Calculated properties

Within DFT-PBEsol, a (010)-oriented surface of orthorhombic Mg2ZnO3 (space group Cmmm) (6.4 Å film) is found to have an EA of 3.10 eV.
Within rVV10, a sheet of ErSCl (space group Pmmn) (1 layer) is found to have an EA of 6.50 eV.